Crystal	Space group	Method	Volume [A^3/atom]
monoclinic S4 Sn1 W1	Cm	r2SCAN+rVV10	20.9